HSE06 run on Zr6RhAl2 (space group P-62m), Hg substituting for Al, 1 in 6 (remark: doubtful) finished: substitution energy = 0.85 eV
HSE06 run on monoclinic As3Ba2Cd2 (space group #12), Al atom occupying a Cd lattice site (site 2 of 2), 1 in 12 finished: substitution energy = 0.25 eV